According to G0W0 from r²SCAN (with r²SCAN's spin-orbit coupling added), tetragonal In2Se2S (space group I41md, No. 109) has a calculated least direct gap by G0W0 with spin-orbit coupling of 2.81 eV and a calculated excess of the least direct gap over the band gap by G0W0 with spin-orbit coupling of 0.00 eV.
According to RPBE, the (101) surface of L10 PdZn (space group P4/mmm) has an adsorption energy of C by RPBE of 4.384 eV, an adsorption energy of CH3 by RPBE of 1.27 eV and an adsorption energy of C less that of CH3 by RPBE of 3.12 eV.
At the r²SCAN+rVV10 level, orthorhombic Y3AsSe2 (space group Immm, No. 71) shows an energy of the cheapest swap of two unlike atoms of 10.96 eV.
According to r2SCAN, Ti2Nb2C3 (space group R-3m) has a formation energy of -0.83 eV/atom.